PET-OMAD-S (machine-learned potential) run on HfTiS2Se2 (space group Pm), neutral S vacancy (next to 1 Hf and 2 Ti), 24-atom cell, from the pure elements (remark: doubtful: it includes the strain energy of another functional's geometry) finished: defect formation energy = 2.10 eV
DFT-r2SCAN run on Ru₂RhAl₃ (space group No. 164), neutral vacant Ru site (Va_{Ru}), 36-atom supercell, referenced to the pure elements finished: defect formation energy = 1.51 eV
DFT-r2SCAN run on V₆PtGa (space group No. 200), neutral vacant Pt site (Va_{Pt}), supercell of 32 atoms finished: density of states within about 0.4 eV of the Fermi level = 1.188 states/eV per atom
DFT-PBEsol run on pyrochlore Lu₂Ti₂O₇ (remark: doubtful: two programs disagree under PBEsol) finished: extinction coefficient at 193 nm = 1.157
DFT-PBEsol run on GdCuOSe (space group No. 129), (100) slab, 3.9-Å-thick slab finished: mean distance to the nearest neighbour = 2.261 Å, distance between the film's outermost nuclei = 2.946 Å, shortest distance between two atoms = 2.149 Å
DFT-r2SCAN run on Ta₃NbTi₂C₆ (space group No. 156), neutral vacant Ta site (Va_{Ta}) (site 1 of 3), 48-atom supercell, referenced to the pure elements finished: defect formation energy = 4.29 eV
r2SCAN+SOC run on Ba₃Mg₂In₇ (space group No. 12), neutral vacant In site (Va_{In}) (6-fold site), 36-atom supercell, referenced to the pure elements (remark: doubtful: it includes the strain energy of another functional's geometry) finished: defect formation energy = 1.25 eV
TM run on Mg₃Nb₆O₁₁ (space group No. 164), vanadium incorporated on the Mg sublattice (4-fold site), 1 out of 6 (remark: doubtful: the moment doesn't fit the electron count, so bands are partly filled on this k-mesh) finished: net spin moment of the cell = 1.884 μB, largest spin moment on one atom = 1.770 μB
DFT-HSE06 run on NbRhNi₂ (space group No. 123) finished: calculated band gap = 0.00 eV
MACE-MPA-0 (machine-learned potential) run on Li₃PS₂O₂ (space group No. 42) (remark: doubtful: it relaxed to a cell whose proportions differ from the given one's by over 8%) finished: highest zone-centre vibration of the computed cell = 996.7 cm⁻¹, energy of mixing from Li3PO4 and Li3PS4 in the I-42m structure = 96.47 meV/atom
DFT-r2SCAN run on BaInTeO₆ (space group No. 149), neutral In interstitial (Inᵢ), 27-atom supercell, referenced to the pure elements finished: defect formation energy = -7.01 eV
r2SCAN+SOC run on Ru₂Pt₅AgAl₇ (space group No. 8) (remark: doubtful: the cells may differ in a second way, such as a distortion that only some of them made, so their differences needn't come from the stated change) finished: density of states within about 0.4 eV of the Fermi level = 0.567 states/eV per atom
PBEsol+D4 run on Ba3SiO5 (space group P-43m) (remark: doubtful) finished: hole mass (harmonic mean over directions) = 0.961 m_e
SCAN run on RaCa₂Sb₂ (space group No. 164), (10-11) slab, 11.9-Å-thick slab (remark: doubtful: it includes the strain energy of another functional's geometry) finished: surface energy = 0.41 J/m2
HISS run on CsSc₃Cu₂Te₆ (space group No. 12) finished: calculated widest gap near the Fermi level = 1.194 eV, calculated gap between filled and empty levels = 1.194 eV
DFT-HSE06 run on Mg₅RhHg (space group No. 12) finished: calculated band gap = 0.00 eV
HSE12s run on Ta₃Mn (space group No. 223) (remark: doubtful: the cells may be in different spin or electronic states, so their differences needn't come from the stated change) finished: density of states within about 0.4 eV of the Fermi level = 0.832 states/eV per atom
DFT-PBEsol run on Mo₁₅Si₂Sb₁₀ (space group No. 8), middle dopant–dopant configuration finished: density of states within about 0.4 eV of the Fermi level = 0.572 states/eV per atom, interaction energy of the pair (negative for attraction) = -0.067 eV
DFT (LDA) run on VSnPt₂Se₈ (space group No. 12), 2D slab, 2 layers thick finished: net moment = 0.08 μB/atom
DFT-HSE06 run on ilmenite CdSnO₃ finished: calculated widest gap near the Fermi level = 2.793 eV, calculated gap between filled and empty levels = 2.793 eV; vs measured: band gap = 3.07 eV (ilmenite)
DFT-r2SCAN run on CaMgAg4In2 (space group C2/m) finished: volume = 20.3 Å³/atom
r2SCAN+SOC run on Zn₃S₂Te (space group No. 44), (010) slab, 11.9-Å-thick slab finished: ionization energy = 5.27 eV
DFT-r2SCAN run on Li₆Ba₄TaNbN₈ (space group No. 5) finished: energy of formation = -1.06 eV/atom
r2SCAN+rVV10 run on ZrAgZnSn (space group No. 47), neutral vacant Zr site (Va_{Zr}), 32-atom supercell, referenced to the pure elements finished: defect formation energy = 2.46 eV
DFT (LDA) run on Ca₄S₃ (space group No. 166), (10-11) slab, 10.2-Å-thick slab finished: work function = 3.84 eV
DFT-r2SCAN run on Pb₅Sn₃S₈ (space group No. 25) finished: volume = 26.1 Å³/atom
DFT-r2SCAN run on Mg3Y4Ga (space group P4/mmm), In substituting for Mg (next to 6 Mg and 8 Y), 1 in 12 finished: lattice constant a = 3.735 Å, lattice constant c = 15.00 Å, mean distance from the doped site to its 14 nearest neighbours = 3.497 Å, change in volume per atom = -0.560 %
DFT-PBEsol run on Au5Sn4 (space group I4/m) finished: lowest optical phonon at the zone centre (negative if imaginary) = 33.72 cm⁻¹
DFT (LDA) run on Ti₅Si (space group No. 65), (100) slab, 9.8-Å-thick slab finished: density of states within about 0.2 eV of the Fermi level = 1.391 states/eV per atom
DFT-PBEsol run on RbScO₂ (space group No. 122), (110) slab, 8.4-Å-thick slab finished: electron affinity = 1.53 eV
DFT-r2SCAN run on CaTl3 (space group Pm-3m), (111) surface, 11.0 Å film (remark: doubtful) finished: density of states within about 0.2 eV of the Fermi level = 0.701 states/eV per atom
r2SCAN+rVV10 run on CrZrCN (space group No. 160), neutral H interstitial (Hᵢ), 28-atom supercell, referenced to the pure elements (remark: not the ground state; doubtful: it includes the strain energy of another functional's geometry) finished: defect formation energy = 0.78 eV